6H-SiC (space group P6_3mc, hexagonal), Al_Si center by the study of a defect (r2SCAN, against HSE06's band edges, with one trapped carrier's self-interaction removed) => defect formation enthalpy at mid-gap EF under the growth conditions most favourable to the defect 0.72 eV, mid-gap defect formation energy minimised over sites and allowed chemical potentials 0.72 eV
Ag2In2Se3S (space group C2, monoclinic), Na_i center by the study of a defect (r2SCAN+rVV10, against HSE06's band edges) => defect formation enthalpy at mid-gap EF under the growth conditions most favourable to the defect 1.00 eV, midgap interstitial formation energy E_form relative to the elemental phase -1.24 eV
stannite Cu2HgSnTe4, Cd_i center by the study of a defect (r2SCAN, against HSE06's band edges) => defect formation enthalpy at mid-gap EF under the growth conditions most favourable to the defect 1.58 eV, midgap interstitial formation energy E_form relative to the elemental phase 0.74 eV
rhombohedral BiAlO3 (space group R3c), Ti on Al's site by the study of a defect (r2SCAN, against HSE06's band edges, with one trapped carrier's self-interaction removed) => defect formation enthalpy at mid-gap EF under the growth conditions most favourable to the defect 0.06 eV